{"formula": "LaMnFeGe2", "sg": "#119", "case": "(100)-oriented surface, slab thickness = 8.2 Å", "xc": "PBE", "electronic DOS in a window of about ±0.2 eV centered on the Fermi energy [states/eV per atom]": 0.746, "spin polarization around the Fermi energy [%]": -28.16, "largest local spin magnetic moment μ_spin [μ_B]": 2.774}